Calculated properties

La3Cu2O7 in I4/mmm | PBEsol | mean atomic volume 12.3 Å^3/atom
cubic ScIrCoGe in #216, lattice fixed to that of ScIrCoSn | r2SCAN | magnetic moment per atom 0.27 μB/atom
tetragonal Ag2Pd2SbAs in #99 | HSE06 | calculated E_gap 0.00 eV
cubic TiMnCo4 in #216, under biaxial strain of +3% in the (001) plane | PBEsol | mean atomic volume 12.0 Å^3/atom
monoclinic Ba2Zn2Sn in #15, lattice fixed to that of Ba2Au2Sn | r²SCAN+rVV10 | electronic DOS in a window of about ±0.2 eV centered on the Fermi energy 0.654 states/eV per atom
hexagonal CaAuAs in #189 | PBEsol+D3(BJ) | E_f -0.90 eV per atom
monoclinic K2PbSnGeTe4 in #8 | r2SCAN | me* 0.31 m₀
monoclinic LaGaTeSe in #6 | HSE06 | calculated smallest valence-to-conduction band gap at the same k-point 1.304 eV
monoclinic In3Al2Sb3As2 in #8, under biaxial strain of -1% in the (001) plane | MACE-MPA-0 (machine-learned potential) | total energy per atom referenced to zero strain 1.351 meV per atom | mean biaxial stress (tension positive) -0.712 GPa
tetragonal WZnAl2 in #119 | optB88-vdW | calculated E_gap 0.00 eV
triclinic C4N5S3 in #2, pressurized to 4.5 GPa | r²SCAN+D3(BJ) | electronic DOS in a window of about ±0.4 eV centered on the Fermi energy 0.143 states/eV per atom
monoclinic InGeS3 in #12 | vdW-DF-cx (remark: doubtful) | hole eff. mass (directional harmonic avg.) 0.813 m₀
monoclinic Mg3Al2P4 in #15, pressurized to 3 GPa | DD-PBE0 | calculated E_gap 1.80 eV
tetragonal TaCr8 in #139 | r2SCAN | mean atomic volume 12.0 Å^3/atom
rhombohedral LuAlH6 in #166, pressurized to 6 GPa | DD-r²SCANH | calculated E_gap 3.43 eV
trigonal NiAgPd2In2 in #156, under biaxial strain of +1% in the (11-20) plane | r2SCAN | electronic DOS in a window of about ±0.2 eV centered on the Fermi energy 0.426 states/eV per atom | total energy per atom referenced to zero strain 2.066 meV per atom | mean biaxial stress (tension positive) 1.946 GPa
triclinic Ta4Nb7 in #2, (001) biaxial strain, ε∥ = -1.5%, ε⊥ = 0 | r2SCAN | electronic DOS in a window of about ±0.4 eV centered on the Fermi energy 1.324 states/eV per atom | total energy per atom referenced to zero strain 10.85 meV per atom | mean biaxial stress (tension positive) -6.303 GPa
hexagonal GeC in #194 | r²SCAN+rVV10 | E_f 0.80 eV per atom
hexagonal Ta4Ti3 in #191 | PET-MAD-S 1.6 (machine-learned potential) (remark: without LO-TO splitting) | ω_max(Γ) 321 1/cm
Ruddlesden-Popper Sr2TiO4 | TM | E_f -3.20 eV per atom [expt.: formation enthalpy -2287.4 kJ/mol, or -3.3868 eV/atom (298 K)]
triclinic AlTe2 in #2 | r²SCAN+D3(BJ) | density ρ 4.722 g cm⁻³ | nearest-neighbor distance averaged over all atoms 2.589 Å | unit-cell parameter a 4.160 Å | lattice parameter b 5.866 Å | unit cell dimension c 8.389 Å | average distance from the Te site to the atoms in its nearest-neighbour shell 2.676 Å
trigonal Cs2PdTeO6 in #164 | PET-OMAD-S (machine-learned potential) | VRH shear modulus G 11.41 GPa | isotropic Young's modulus in the Voigt–Reuss–Hill (VRH) scheme 30.56 GPa | c11 36.93 GPa | c12 15.53 GPa | c13 6.61 GPa | c33 218.3 GPa
cubic KAt in #216 | r2SCAN | E_f -1.59 eV per atom
Mg2Si2SbPAs2 in C2 | PBEsol | hole eff. mass (directional harmonic avg.) 0.231 m₀